Computed values

crystal, space group, system, method, remark, result
N₃Ta₄, I4/mmm, "vanadium incorporated on the Ta sublattice, rocksalt superstructure with ordered vacancies, minimum over the inequivalent sites", optB86b-vdW on r2SCAN geometries, not checked against measurements, dissolution energy of V with elemental bulk V and Ta as reference states -0.04 eV
TaSi2, P6222, "Be on Ta's site, rich limits set by the pure elements or spontaneous vacancies, ignoring other compounds", RPBE on r2SCAN geometries, not checked against measurements, "solution energy of Be under Ta-rich conditions, relative to bulk Be 3.28 eV; solution energy of Be under Si-rich conditions, relative to bulk Be 1.94 eV"
Ni2Al3, P-3m1, "Os on Al's site, the lowest of the inequivalent sites, rich limits set by the pure elements or spontaneous vacancies, ignoring other compounds", r2SCAN, not checked against measurements, "solution energy of Os under Ni-rich conditions, relative to bulk Os 1.38 eV; solution energy of Os under Al-rich conditions, relative to bulk Os 2.44 eV"
TaN (tantalum nitride), P-62m, interstitial Rh atom, RPBE on r2SCAN geometries, not checked against measurements; may not be converged with the cell's size; it pushes an atom of N off its site, solution energy of Rh relative to bulk Rh 6.72 eV